First-principles data

According to transition-state theory on optB88-vdW//r2SCAN+rVV10, the reaction [C2H3O2]* + MoCl5 → Cl* + [C2H3O2]MoCl4* at a full inhibitor layer of acetic acid (bound by AcOH → C2H3O2* + ½ H2; 7.6 per nm²), less one molecule per cell, on bare Ru(0001) (1.57 nm² cell, gas at 10 Pa) (remark: not checked against measurements; from a constrained structure, not a true saddle; the top may be a constrained point on the way into the layer; with estimated vibrations) has a log10 of the reverse rate constant in s⁻¹ (400 °C) of 3.0. At the LAK on r2SCAN geometries level, a Ga atom (neighbours O at 1.81, 1.83, 1.86 and 1.91 Å; nearest metal Zn at 2.91 Å; 3.21 Å from the defect) at interstitial H (charge 0; as H on metal; nearest metals Zn at 1.7 Å, Zn at 1.9 Å, Zn at 2.9 Å, Zn at 3.0 Å and Ga at 3.1 Å) in amorphous Ga-Zn oxide (Ga:Zn = 1:2) (remark: a learned potential made the glass; the isotropic part lacks core polarization; this form is never the stable one in HSE06) shows an isotropic ⁶⁹Ga hyperfine coupling of -42.8 MHz, a principal ⁶⁹Ga hyperfine value (smallest in size) of -40.7 MHz, a principal ⁶⁹Ga hyperfine value (middle in size) of -43.5 MHz and a principal ⁶⁹Ga hyperfine value (largest in size) of -44.1 MHz. According to HSE06 hybrid DFT, the Mg$_{i}$ defect in Si (remark: a lower state may be missing; a further charge may be stable; this method missed its lab check) has a highest stable charge of 2 e and a lowest stable charge of 0.00 e. According to r2SCAN meta-GGA, the Ru-Al compound RuAl (#221) (uniaxial tension along [111] superimposed on a constant hydrostatic tensile stress of 2 GPa, other stress components relaxed, stress and strain relative to the hydrostatic state) (remark: run without spin, though a magnetic state lies lower at the highest stress) has a lowest phonon frequency (over a small supercell's wavevectors without the translations, negative if imaginary, at 10% tensile strain) of 2.49 THz and a lowest phonon frequency (over a small supercell's wavevectors without the translations, negative if imaginary, at 12.5% tensile strain) of 2.15 THz. At the HSE06 hybrid DFT level, the Au$_{Si}$ defect in alpha-quartz SiO$_{2}$ (#154) (charge +1, spin 1, about C1 symmetry, nucleus: O with 2 Si at 1.60 to 1.63 Å, 4.17 Å from the atom with the most spin) shows a net p spin on the atom (in its PAW sphere) of 0.044 electrons. At the PBE0-D3(BJ)//ωB97X-D3(BJ) level, dissociative electron ionisation of an isolated TaO(NH$_{2}$)$_{2}$ molecule into Ta(NH$_{2}$)$_{2}$⁺, atomic oxygen and 2 outgoing electrons (remark: not checked against measurements; a ground state's spin is unsure) shows a thermochemical threshold energy at 0 K of 14.43 eV. According to RPBE at r2SCAN's lattice, the (Y$_{Sn}$–H$_{i}$) defect complex in alpha-SnO (#129) (charge 0, C4v symmetry, local vibrational mode: the highest of 2, mainly a stretch of Y-H) has a harmonic wavenumber of 1338 cm-1. According to rev-vdW-DF2, W in place of one Si atom 3.1 Å below the Si-terminated C54-TiSi2(111) surface (axes a < b < c) (remark: this method missed its lab check on pure metals; the clean surface is partly reconstructed) has a substitution energy (W taken from solid W, Si returned to solid Si) of 1.44 eV and a segregation energy (from the like site 4.4 Å deep, negative if this site is favored) of -0.51 eV. At the harmonic transition-state theory on optB88-vdW//rev-vdW-DF2 level, the reaction SiHCl3* → SiHCl2* + Cl* on Si-terminated IrSi(011) (axes b < a < c) (remark: the same calculation in rev-vdW-DF2 missed its lab check on barriers; the path may rise further; only an estimate, as no saddle converged) shows a log10 of the forward rate constant in s⁻¹ (200 °C) of 10.4, a log10 of the forward rate constant in s⁻¹ (300 °C) of 10.7, a log10 of the forward rate constant in s⁻¹ (400 °C) of 10.9, a log10 of the backward rate constant in s⁻¹ (300 °C, per site at unit coverages) of -2.6 and a log10 of the reaction probability per collision from the gas (300 °C) of -0.8. According to r2SCAN+rVV10//rev-vdW-DF2, the reaction Mo(CH3NCH2)(N(CH3)2)3* → Mo(N(CH3)2)3* + CH3NCH2* on Si-terminated tetragonal MoSi2(112) (remark: the same calculation in rev-vdW-DF2 missed its lab check; the saddle has no imaginary mode on a rigid slab; the surface itself rearranges) has an activation barrier from the adsorbed reactant of 0.50 eV. At the r2SCAN meta-GGA level, an O atom (bonded to 2 In and 1 Ga at 1.93 to 2.13 Å) in amorphous In-Ga oxide (In:Ga = 2:1) (defect-free, quenched sample 1) (remark: such values missed their lab check; a learned potential made the glass) shows a quadrupole coupling C_Q of ¹⁷O of 5.43 MHz and a field-gradient asymmetry η of 0.33. At the scalar-relativistic MP2 level, an isolated pair of neutral Zr and Re atoms (lowest electronic state found, relative to the separate atoms) (remark: not checked against measurements; lacks spin-orbit coupling, which matters here) shows an interaction energy (1.1 Å apart) of 131.2 eV, an interaction energy (1.2 Å apart) of 77.60 eV and an interaction energy (1.3 Å apart) of 44.28 eV. According to one-shot HSE06 on r2SCAN+rVV10 orbitals and geometries, the 10-cation-layer free-standing (11-20) slab of hexagonal wurtzite AlN (P63mc) (biaxially strained by +2%, no adsorbates) (remark: this method missed its lab check; the k-mesh can miss a band edge) has an ionisation energy (from the bulk band edge, mean of both faces) of 6.89 eV. At the DFT (PBEsol) level, polar orthorhombic (Pca21) Hf0.5Zr0.5O2 with Y on 6.25% of the cation sites and compensating vacancies on 1.56% of the O sites ((001) film at -1% biaxial strain, one quasi-random Hf15Zr15Y2O63 cell, single domain, axis 1 the long one and 3 along the polarization as counted from fluorite) (remark: not checked against measurements) shows a piezoelectric constant e33 of -1.06 C/m², a piezoelectric constant e31 of -0.82 C/m², a piezoelectric constant e32 of -1.48 C/m², a piezoelectric constant e15 of -0.07 C/m² and a piezoelectric constant e24 of 0.77 C/m². At the r2SCAN+rVV10 level, vacancy-compensated Hf-doped AlN in the layered hexagonal phase, kept flat, with 12.5% Hf and 4.17% vacancies per cation site (cell and ions relaxed to zero stress, single Al$_{40}$Hf$_{6}$N$_{48}$ SQS cell) shows a mean Bader charge of Al of 2.52 e, a mean Bader charge of Hf of 2.36 e and a mean Bader charge of N of -2.40 e. According to r2SCAN+rVV10, GeH$_{4}$ adsorbed on a β-Si$_{3}$N$_{4}$(0001) surface terminated with 6.0 OH nm⁻² and 6.0 NH nm⁻² (undissociated, 0.67 molecules/nm²) (remark: the surface is metastable, as it has a lower form) has a shortest nonbonded distance from adsorbate Ge to surface O of 3.38 Å and a largest change in Ge-H bond length on adsorption of 0.006 Å. According to DFT (PBEsol), wurtzite AlN with O on 6.25% of the anion sites and compensating vacancies on 2.08% of the cation sites ((0001) film at 0% biaxial strain, Al47N45O3 cell, single domain) (remark: not checked against measurements) has an elastic constant C11 of 361 GPa, an elastic constant C12 of 130 GPa, an elastic constant C13 of 104 GPa, an elastic constant C33 of 335 GPa and an elastic constant C44 of 107 GPa. According to r2SCAN+rVV10, substitutional Li on the Zn site at the 180° domain wall lying in the (11-20) plane of wurtzite ZnO (IDB in the armchair configuration, defect charge q = -1, DW area of 116 Å² per defect) has a shortest bond of Li (at its best place at the wall) of 1.91 Å, a Bader charge of Li (at its best place at the wall) of 0.89 e, a shortest bond of Li (in its preferred domain) of 1.96 Å and a Bader charge of Li (in its preferred domain) of 0.89 e. According to HSE06 hybrid DFT, the (N$_{O}$–N$_{O}$) defect complex in hexagonal La$_{2}$O$_{3}$ (#164) (global-minimum configuration found for each charge state) (remark: not checked against measurements) has a relaxation volume (charge +2, Fermi level at the valence band top) of 16.7 Å³ and a relaxation volume (charge +2, Fermi level at the conduction band bottom) of 18.3 Å³. At the rev-vdW-DF2 level, the reaction SiH2F* → SiH2* + F* on Co/Si-terminated CoSi(100) (remark: not checked against measurements) shows a reaction energy (each species adsorbed separately) of 0.34 eV. According to DFT (PBEsol), polar orthorhombic (Pca21) HfO2 with Sc on 6.25% of the cation sites and compensating vacancies on 1.56% of the O sites ((001) film at +2% biaxial strain, one quasi-random Hf30Sc2O63 cell, single domain, axis 1 the long one and 3 along the polarization as counted from fluorite) (remark: not checked against measurements) has an elastic constant C11 of 265 GPa, an elastic constant C22 of 357 GPa, an elastic constant C33 of 350 GPa, an elastic constant C23 of 109 GPa, an elastic constant C13 of 78 GPa and an elastic constant C12 of 84 GPa. At the DFT (PBEsol) level, Li3Pd (Fm-3m) (r2SCAN structure) shows a product ρλ of resistivity and mean free path (constant mean free path) of 13.1 ×10⁻¹⁶ Ω m². At the optB88-vdW//rev-vdW-DF2 level, Ti(CH3CH(CH3)O)N adsorbed on N/Ti-terminated TiN(100) (remark: the same calculation in rev-vdW-DF2 missed its lab check) shows a formation energy (against Ti(s), CH4(g), H2O(g), NH3(g) and H2(g)) of 0.31 eV. At the r2SCAN+rVV10 level, a freestanding Hf$_{0.5}$Zr$_{0.5}$O$_{2}$ membrane with (111) faces and 8 cation layers, derived from the polar oIII polymorph (Pca2_1) ([001] polar axis, Hf and Zr on alternating atomic planes, H$_{2}$O adsorbed on both surfaces at 4 per 45 Å² each) (remark: not checked against measurements) shows an effective coordination number in cation layer 1 (counted from the polarization's positive face) of 6.4, an effective coordination number in cation layer 2 (counted from the polarization's positive face) of 6.5, an effective coordination number in cation layer 3 (counted from the polarization's positive face) of 6.6, an effective coordination number in cation layer 4 (counted from the polarization's positive face) of 6.6, an effective coordination number in cation layer 5 (counted from the polarization's positive face) of 6.6 and an effective coordination number in cation layer 6 (counted from the polarization's positive face) of 6.6.